First-principles data

Formula	Space group	System	Theory	Remark	Result	experiment
Ta2VN3	P-6m2	at the lattice parameters of Ta2NbN3	LDA	-	density of states N(E) averaged over approximately EF ± 0.2 eV 0.086 states/eV per atom	-
HfNbC2	P4/mmm	-	PBEsol	-	θD^el 641.5 K	-
Rh3Ni	P-6m2	-	LDA	-	density of states N(E) averaged over approximately EF ± 0.2 eV 1.751 states/eV per atom; ⟨vF⟩ 2.899 10⁵ m/s	-
löllingite (iron diarsenide)	-	at 20 GPa	GW (G0W0@PBEsol)	-	calculated band gap Eg 0.5 eV	FeAs2 (marcasite, Pnnm) at ambient pressure: band gap = 0.2 eV
rhombohedral germanium telluride	-	under biaxial strain of +1.6% in the (0001) plane, other dimensions fixed	r2SCAN	-	calculated minimum direct band gap 0.885 eV	-
ZnSiN2 (zinc silicon nitride)	R3m	-	PBEsol	doubtful	mean electronic dielectric constant ε∞ 6.024; direction-averaged n(0) 2.454	ZnSiN2 (Pna21): refractive index = 2.205 (film, at 676.4 nm, along c, TE max guided mode, assumed to be n_z)
Ru5Pt	R32	-	PBEsol	-	incompressibility 340 GPa	-
CaPt5	P6/mmm	-	r2SCAN	-	ρλ along the c-axis 8.592 10⁻¹⁶ Ω m²	-
Ni3Y2S2	R-3m	-	PBE	doubtful	density of states N(E) averaged over approximately EF ± 0.2 eV 0.376 states/eV per atom	-
kotulskite (palladium monotelluride)	-	-	r2SCAN	-	density of states N(E) averaged over approximately EF ± 0.2 eV 0.535 states/eV per atom; Drude plasma energy ħω_p averaged over directions 5.645 eV; intraband plasma energy for polarisation parallel to the basal plane 5.088 eV; ωp ∥ c 6.619 eV; (ρλ)_avg over directions 10.45 10⁻¹⁶ Ω m²; ρλ figure of merit for basal-plane transport 13.35 10⁻¹⁶ Ω m²	-
KNaTe	P4/nmm	-	PBEsol	-	direction-averaged n(0) 2.092	-
LiMgPdCd	F-43m	-	PBEsol	-	cell volume per atom 17 A^3/atom	-
zinc-blende ZnS	F-43m	-1.6% uniaxial strain along [111]	PW91	-	energy relative to the unstrained structure 2.048 meV/atom; longitudinal stress in uniaxial tension (+) or compression (−) -1.837 GPa	-
MgZn2O3	I-4m2	+3% axial strain in the [001] direction	PBEsol	-	second-order elastic constant C13 119.6 GPa; second-order elastic constant C33 171.3 GPa; second-order elastic constant C44 66.17 GPa; energy relative to the unstrained structure 1.707 meV/atom; longitudinal stress in uniaxial tension (+) or compression (−) 1.800 GPa; VRH Poisson's ratio 0.362	-
HfTiN2	R3m	-	PBEsol	-	(ρλ)_avg over directions 12.84 10⁻¹⁶ Ω m²; ρλ figure of merit for basal-plane transport 12.97 10⁻¹⁶ Ω m²; ρλ along the c-axis 12.59 10⁻¹⁶ Ω m²; VRH Poisson's ratio 0.316; aggregate compressional wave velocity VP 6.303 km/s; S-wave velocity of the polycrystalline material 3.269 km/s	-
AlBP2	R3m	-	LDA	-	formation energy -0.3 eV atom⁻¹	-
rock-salt silicon carbide	-	-	GFN1-xTB (tight binding)	-	ΔE relative to the ZB phase 842.2 meV/atom	-
fcc calcium	Fm-3m	+1% equibiaxial strain in (111)	PBE+D4	-	density of states N(E) averaged over approximately EF ± 0.2 eV 1.295 states/eV per atom; ⟨vF⟩ 3.797 10⁵ m/s; ωp ∥ c 3.728 eV; (ρλ)_avg over directions 13.78 10⁻¹⁶ Ω m²; ρλ figure of merit for basal-plane transport 13.40 10⁻¹⁶ Ω m²; ρλ along the c-axis 14.62 10⁻¹⁶ Ω m²	-
SrCdO2	P4/mmm	-	PBEsol	doubtful	density of states N(E) averaged over approximately EF ± 0.4 eV 0.025 states/eV per atom	-
LiBaBi	P63/mmc	-	PET-OMAD-S (machine-learned potential)	-	arithmetic mean of the Voigt and Reuss shear moduli 20.56 GPa; E_Hill 49.18 GPa; second-order elastic constant C11 59.03 GPa; second-order elastic constant C12 11.00 GPa; second-order elastic constant C13 17.30 GPa; second-order elastic constant C33 36.76 GPa	-
TiAgIr2	P4/mmm	-	PBEsol	-	electrical resistivity at 300 K 28 micro-ohm cm	-
hcp Ag	P63/mmc	-	r2SCAN	-	lowest ω_opt(Γ) (< 0 if imaginary) 68.30 cm⁻¹; ab-plane electron-phonon resistivity at room temperature 2.015 micro-ohm cm; ρc (phonon-limited, 300 K) 1.935 micro-ohm cm; total EPC strength λ 0.153; electron mean free path λ (300 K) 44.36 nm	Ag (Fm-3m): resistivity = 1.62 μΩ cm (bulk), resistivity = 1.6 μΩ cm (bulk), electron–phonon coupling constant = 0.1 (point-contact (transport-like) lambda, free-electron model, point-contact spectroscopy)
InTiAlP3	P3m1	-	PET-OMat-S (machine-learned potential)	-	incompressibility 70 GPa	-
WSiC2	P-4m2	-	AM05	doubtful: it includes the strain energy of another functional's geometry	formation energy 0.5 eV atom⁻¹	-